When V3O5F (Pm) is calculated with r2SCAN+U+rVV10, the maximum local magnetic moment is 1.44 Bohr magnetons, the saturation magnetization is 0.51 T and the min(E_non-FM) − EFM is 8 meV per magnetic atom.

When the magnesium lead nitride Mg2PbN (P63/mmc) is calculated with r²SCAN, the ΔHf is -0.6 eV atom⁻¹.